According to r2SCAN+rVV10, the reaction InCH3(g) → InCH3* (adsorption of a growth species) on clean GaP(110) (1.25 nm² cell) has a shortest bond from the adsorbed In to the surface's Ga of 2.67 Å and a shortest bond from the adsorbed In to the surface's P of 2.96 Å.